Simulation summary

With r²SCAN+rVV10, we obtain for a parallel bilayer of Sb2Te3 with its upper layer shifted 7/12 of the cell's long diagonal from AbCaB BcAbC stacking (sites lettered from the bottom, anions in capitals, AbCaB CaBcA is at 1/3) (remark: not checked against measurements) an energy relative to AbCaB CaBcA stacking of 34.68 meV per unit cell and an interlayer spacing between the facing atomic planes of 3.266 Å.